DFT results

Calculations on diffusion of the interstitial Cu along the (0001) twin boundary in WC-type TaN with DFT (PBEsol) (remark: not checked against measurements) yield an E_segr vs the same defect in bulk TaN (<0 = bound) of -0.05 eV.